Computed values

| crystal | system | theory | remark | I_IR per cell (E ⊥ surface) [km/mol] |
|---|---|---|---|---|
| hydroxylated (101) face of α-cristobalite SiO2 with 4.9 OH nm⁻² present as single silanols | band of the torsion of OH bonded to Si (one mode per cell) at the reacting site before the step Hf-O-H* + ZrCl4 → Hf-O-ZrCl3* + HCl (earlier: HfCl4 binds at O-H and loses Cl as HCl, then H2O replaces the grafted group's Cl with OH, releasing HCl (three times)), computational cell 1.6 nm² in area | r2SCAN+rVV10 | not checked against measurements | 16 |